Computed values

r2SCAN predicts that ScIr2O6 [No. 162] has a volume of 11.3 Å³/atom.

r2SCAN predicts that Hf2Mn3Ni (10-11) [No. 166] (slab: large) has a ΔE_COOH* (r2SCAN) of -2.94 eV, a ΔE_HCOO* (r2SCAN) of -4.02 eV and an E_ads(COOH) − E_ads(HCOO) (r2SCAN) of 1.081 eV.

r2SCAN gives CaCuGa [C2/m] an enthalpy of formation of -0.37 eV/atom.

r2SCAN predicts that the C interstitial in TiTaSi [No. 70] has a C–host binding energy for a single guest atom of -1.18 eV, a volume change on inserting one C atom of 5.3 Å3 and a Δμ_tot of the cell upon incorporation of a single C atom of 0.00 μ_B.

r2SCAN gives YNi3P2 [No. 12] a magnetization M of 0.00 μB/atom.

r2SCAN predicts that La4Zn2O (001) [No. 139] (remark: on (001), next to La and Zn) has an E_a(H2* dissociation, r2SCAN) of 0.39 eV, a r2SCAN E_act for surface dissociation of H2 (gas-phase initial state) of 0.29 eV, a r2SCAN final-state (FS) energy of H2 split into neighbouring adsorbates of -0.77 eV and a DFT-r2SCAN transition-state energy for bond cleavage in H2 of 0.29 eV.

the study of a defect (r2SCAN+rVV10, along one configuration coordinate) gives Fe replacing In in CuAu-I ordered In0.5Ga0.5As [No. 115] a FWHM of the defect emission band at 300 K of 0.14 eV.

r2SCAN predicts that IrPTe [Pbca] has a volume of 18.9 Å³/atom.

HSEsol predicts that InAlO3 [No. 194] has an enthalpy of formation of -2.45 eV/atom.

the study of a defect in HSE06 (with r2SCAN+rVV10's lattice and size correction) gives Bi on the Sb site in Bi3SbTe6 [No. 11] a HSE06 donor charge transition level below the conduction band minimum of 0.94 eV and a HSE06 ionization energy of the deepest defect level, measured from the nearer band edge of 0.02 eV.

r2SCAN gives AuSb2 (100) [No. 205] an adsorption energy E_ads of O at the r2SCAN level of 1.005 eV, a ΔE_OOH* (r2SCAN) of 3.86 eV and a r²SCAN adsorption energy difference ΔE_O − ΔE_OOH of -2.86 eV.

r2SCAN gives Hf3Co [Cmcm] (remark: the magnetic order is undecided) a maximum on-site magnetic moment of 0.87 μ_B, a saturation magnetization of 0.00 T, a Fermi-level spin polarization magnitude of 0.00 % and an energy change from FM to the most stable non-FM ordering of -29 meV per magnetic atom.